Computed values

When triclinic ScZn2SbS3O3 (P1, triclinic) is calculated with LDA (remark: doubtful: it includes the strain energy of another functional's geometry), the mixing enthalpy with respect to R3 ScZn2SbO6 and R3 ScZn2SbS6 is 85.47 meV per atom.